DFT results

transition-state theory on ωB97M-V//r2SCAN+rVV10 run on non-crystalline SiO2 with 4.1 surface OH groups per square nanometer, reaction O-[C3H9Si]* + Mo(NtBu)2(NMe2)2 → O-Mo(NtBu)2(NMe2)* + [C3H9Si]NMe2 (Mo(NtBu)2(NMe2)2 = bis(tert-butylimido)bis(dimethylamido)molybdenum) at a full inhibitor layer of (dimethylamino)trimethylsilane (bound by SiMe3(NMe2) + H* → SiC3H9* + C2H7N; 2.8 per nm²), lateral cell area 1.45 nm², under 10 Pa of gas (remark: not checked against measurements; from a constrained structure, not a true saddle; one patch of a glass that a learned potential made; the slab has a lower form; with estimated vibrations) finished: log10 of the net turnover frequency in s⁻¹ at 150 °C, neglecting competing reactions = -28.0, log10 of the net turnover frequency in s⁻¹ at 250 °C, neglecting competing reactions = -24.2, log10 of the net turnover frequency in s⁻¹ at 350 °C, neglecting competing reactions = -21.6
transition-state theory on ωB97M-V//r2SCAN+rVV10 run on non-crystalline Si3N4 with 4.3 surface NH2 and 4.3 surface NH per square nanometer, reaction NH2* + EtOH → OEt* + NH3 (EtOH = ethanol), lateral cell area 1.16 nm², under 10 Pa of gas (remark: r2SCAN+rVV10 missed its lab check on sticking probabilities; its edge-sharing tetrahedra may be unusually reactive; one patch of a glass that a learned potential made; the slab has a lower form; with estimated vibrations) finished: log10 of the net turnover frequency in s⁻¹ at 150 °C, neglecting competing reactions = -11.2, log10 of the net turnover frequency in s⁻¹ at 250 °C, neglecting competing reactions = -9.4, log10 of the net turnover frequency in s⁻¹ at 350 °C, neglecting competing reactions = -8.1, log10 of the net turnover frequency in s⁻¹ at 450 °C, neglecting competing reactions = -7.2